Crystal  Case  Functional  Remark  ⟨q_Bader⟩ of cations in cation layer 1 (numbered from the higher-E_vac side) [e]  ⟨q_Bader⟩ of cations in cation layer 2 (numbered from the higher-E_vac side) [e]  ⟨q_Bader⟩ of cations in cation layer 3 (numbered from the higher-E_vac side) [e]  ⟨q_Bader⟩ of cations in cation layer 4 (numbered from the higher-E_vac side) [e]  ⟨q_Bader⟩ of cations in cation layer 5 (numbered from the higher-E_vac side) [e]
substrate-free HfO2 film 5 cation layers thick, cut parallel to the (-111) plane of the monoclinic P21/c crystal  H2O adsorbed on both faces, 4 per 44 Å² on each  r2SCAN+rVV10  not checked against measurements; some molecules are loosely bound and turn easily; sensitive to the arrangement of H  2.66  2.66  2.66  2.65  2.66